Calculated properties

We ran r²SCAN on ScInAl2N4 in I-4 and found that its V/N is 12 Å^3/atom.
We ran GGA-PBE on a freestanding sheet of tin telluride (SnTe) (remark: doubtful: the k-points may have missed a band edge, or a crossing of bands) and found that its theoretical electronic band gap is 0.7 eV.
We ran HSE06@PBE on trigonal Al4Ga2PAs5 in P3m1, no. 156 and found that its theoretical electronic band gap is 1.8 eV.
We ran r2SCAN0 on HfSn3S3Se5 in Pm (remark: doubtful: the step to a band edge, which was taken from another method's bands, may not hold here) and found that its theoretical electronic band gap is 1.1 eV.
We ran PET-OMat-S (machine-learned potential) on tetragonal Ga2InAs2Sb in I-4m2, no. 119 (+1.2% shear, axes [110] and [001]) and found that its lowest zone-centre optic mode frequency (negative when imaginary) is 54.03 cm^-1.
We ran CHGNet 0.3.0 (machine-learned potential) on monoclinic copper gallium tungsten oxide (CuGaW2O8) in P2, no. 3 (ε_biax = +1.5% in the (100) plane) and found that its elastic strain energy is 2.804 meV atom⁻¹ and its mean in-plane normal stress in the tension-positive convention is 2.679 GPa.
We ran AM05 on tetragonal Ta2SnCGe2 in I-4m2, no. 119 (remark: doubtful: it includes the strain energy of another functional's geometry) and found that its formation enthalpy is 0.3 eV atom⁻¹.
We ran SevenNet-0 (machine-learned potential) on tetragonal hafnium zirconium nitride (HfZrN2) in P4/mmm, no. 123 (under 3 GPa) and found that its V/N is 12 Å^3/atom.
When trigonal intermetallic MnFe5 in P-3m1, no. 164 (ε_biax = +1.5% in the (0001) plane) is calculated with r²SCAN, the magnetization M is 2.6 μB per atom.
When Ruddlesden-Popper ZrSr2O4 in I4/mmm, no. 139 (+2.4% (001) biaxial strain, out-of-plane dimension fixed) is calculated with GGA-PBE, the theoretical E_g^dir is 3.252 eV.
We ran GGA-PBEsol on rhombohedral zirconium vanadium carbide (Zr4VC5) in R-3m, no. 166 (+1.5% (0001) biaxial strain, out-of-plane dimension fixed) and found that its electronic DOS in a window of about ±0.2 eV centered on the Fermi energy is 0.325 states/eV per atom, its elastic strain energy is 9.525 meV atom⁻¹ and its mean in-plane normal stress in the tension-positive convention is 8.401 GPa.
We ran r²SCAN on monoclinic magnesium zinc titanium oxide (MgZnTi2O6) in C2/c, no. 15 and found that its average electron effective mass is 2.51 m_0.
We ran GW (G0W0@PBE) on tetragonal sodium silver chloride (NaAgCl2) in P4/mmm, no. 123 (ε_biax = +1.6% in the (110) plane) and found that its theoretical E_g^dir is 5.273 eV.
We ran optB88-vdW on monoclinic tin platinum sulfide (SnPtS4) in C2/m, no. 12 (ε_biax = -1.5% in the (001) plane) and found that its elastic strain energy is 3.361 meV atom⁻¹ and its mean in-plane normal stress in the tension-positive convention is -1.657 GPa.
When rhombohedral magnesium tin nitride (MgSnN2) in R3m, no. 160 is calculated with GGA-PBE, the lattice constant a is 3.439 angstrom, the lattice constant c is 16.96 angstrom, the volumetric mass density is 4.907 g/cc, the average nearest-neighbor distance is 2.065 angstrom, the smallest first-neighbour distance of tin is 2.010 angstrom and the longest Sn bond length in the first coordination shell is 2.162 angstrom.
When orthorhombic titanium tantalum oxide (TiTaO4) in Pmn21, no. 31 is calculated with SCAN, the magnetization M is 0.1 μB per atom.
When MgCu2-type SrAl2 in Fd-3m is calculated with RPBE, the lowest zone-centre optic mode frequency (negative when imaginary) is 128.5 cm^-1.
We ran LDA+U on tetragonal barium lanthanum cobalt oxide (BaLaCo2O6) in P4/mmm, no. 123 (AFM, alternating (001) planes) (remark: doubtful) and found that its largest local magnetic moment (spin contribution) is 1.637 μ_B.
When LaSm in R-3m is calculated with MACE-MPA-0 (machine-learned potential) (remark: without LO-TO splitting), the maximum zone-center phonon frequency (no LO-TO splitting) is 68 cm^-1.
We ran GGA-PBEsol on Sr2ZrSnO6 in I4/m (+1.5% biaxial strain in the (100) plane) and found that its lattice constant c is 8.382 angstrom, its volumetric mass density is 5.809 g/cc, its average nearest-neighbor distance is 2.183 angstrom, its smallest first-neighbour distance of zirconium is 2.078 angstrom, its longest Zr bond length in the first coordination shell is 2.099 angstrom and its relative change in the (100) interplanar spacing is -1.168 %.
We ran PBE+U on HfTi3O8 in Immm and found that its V/N is 11 Å^3/atom.
We ran DFT-LDA on MgO in Fm-3m (+4.5% biaxial strain in the (111) plane) and found that its elastic strain energy is 42.38 meV atom⁻¹ and its mean in-plane normal stress in the tension-positive convention is 15.18 GPa.
When tetragonal lithium thallium tin phosphide (LiTlSnP2) in P-4m2, no. 115 is calculated with MACE-MPA-0 (machine-learned potential) (remark: without LO-TO splitting), the maximum zone-center phonon frequency (no LO-TO splitting) is 273 cm^-1.
We ran GGA-PBEsol on Zn3InAlO6 in R3m (at 7.5 GPa) and found that its V/N is 11 Å^3/atom.
We ran GGA-PBEsol on IrNi3 in Pmm2 and found that its volumetric mass density is 13.29 g/cc, its average nearest-neighbor distance is 2.505 angstrom, its lattice constant a is 2.577 angstrom, its cell length b is 4.110 angstrom, its lattice constant c is 4.345 angstrom and its average of the 12 shortest interatomic distances from the Ni site is 2.533 angstrom.
When tetragonal calcium lead tin oxide (CaPbSn2O6) in P4/mmm, no. 123 is calculated with GGA-PBEsol, the volumetric mass density is 7.264 g/cc, the average nearest-neighbor distance is 2.184 angstrom, the lattice constant a is 4.048 angstrom, the lattice constant c is 8.100 angstrom and the average of the 6 shortest interatomic distances from the Sn site is 2.025 angstrom.
When La2FeP2Se in P-6m2 is calculated with MACE-MPA-0 (machine-learned potential), the formation enthalpy is -0.7 eV atom⁻¹.
We ran GGA-PBEsol on LuNi4P2 in P42/mnm (-0.75% biaxial strain in the (100) plane) and found that its V/N is 12 Å^3/atom.
We ran PET-OMat-S (machine-learned potential) on orthorhombic CaPI in Fmmm, no. 69 and found that its lowest zone-centre optic mode frequency (negative when imaginary) is -62.02 cm^-1.
When wurtzite InAs is calculated with r²SCAN, the VRH shear modulus G is 28.32 GPa, the Young's modulus E in the Hill approximation is 72.93 GPa, the C11 is 98.84 GPa, the C12 is 41.95 GPa, the C13 is 29.63 GPa and the C33 is 115.1 GPa. As measured, InAs (F-43m) has a shear modulus of 28 GPa and a Young's modulus of 76 GPa (polycrystal).
We ran DFT-LDA on alpha-ScHO2 in Pnma, no. 62 and found that its theoretical electronic band gap is 4.6 eV.
When rhombohedral indium gallium aluminum oxide (InGaAl2O6) in R3, no. 146 is calculated with SevenNet-l3i5 (machine-learned potential), the lowest zone-centre optic mode frequency (negative when imaginary) is 159.8 cm^-1.